According to DFT-PBEsol, CoPt<sub>2</sub>Ni intermetallic (Cm) has a shortest distance from Co to its first shell of neighbours of 2.566 Å and a longest distance from Co to its first shell of neighbours of 2.770 Å.

According to DFT-PBEsol, RuIrCo intermetallic (Imm2) has a density of states within about 0.2 eV of the Fermi level of 1.142 states/eV per atom, a mean Fermi velocity of 3.790 10⁵ m/s, a spin polarisation near the Fermi level of -18.66 % and a largest spin moment on one atom of 0.926 μB.

At the DFT-PBE level, tantalum aluminum carbide (Ta<sub>5</sub>Al<sub>2</sub>C<sub>3</sub>) (R-3m) ((0001) in-plane biaxial strain of +2%, no out-of-plane cell relaxation) shows a mean distance to the nearest neighbour of 2.351 Å, a shortest distance from Ta to its first shell of neighbours of 2.203 Å and a longest distance from Ta to its first shell of neighbours of 2.249 Å.

According to DFT-PBE, scandium tantalum oxide (ScTaO<sub>4</sub>) (P-4m2) has a calculated smallest direct gap of 2.953 eV.

According to PBE+D3(BJ), strontium tin oxide (SrSnO<sub>2</sub>) (P4mm) (remark: without LO-TO splitting) has a highest zone-center phonon frequency of 362 cm-1.

At the r²SCAN+D4 level, bismuth antimonide (Bi<sub>5</sub>Sb<sub>3</sub>) (R3m) shows a shear modulus (Hill average) of 18.97 GPa, a Young's modulus (Hill average) of 48.22 GPa, an elastic constant C11 of 84.41 GPa, an elastic constant C12 of 27.75 GPa, an elastic constant C13 of 22.34 GPa and an elastic constant C33 of 34.77 GPa.

According to PBE+D3(BJ), 2H-SnS<sub>2</sub> (pressure: 6 GPa) has a change in volume of -11.67 %.

According to SevenNet-l3i5 (machine-learned potential), Be<sub>5</sub>Fe<sub>2</sub>Al<sub>4</sub> intermetallic (C2/m) ((001) biaxial strain, ε = -3.6%) has a volume of 11 Å³/atom.